Computed values

N2 S2 Se1 Y4 in C2/m; r2SCAN; calculated band gap 1.72 eV